With r2SCAN+rVV10, we obtain for H2 adsorbed on a full inhibitor layer of methanethiol (bound by MeSH → CH3S* + ½ H2; 6.2 per nm²) on pristine TiN(100) (lateral cell area: 1.78 nm²) (remark: this method missed its lab check on layers' densities and losses) an E_ads of the molecule (negative = bound) of -0.14 eV.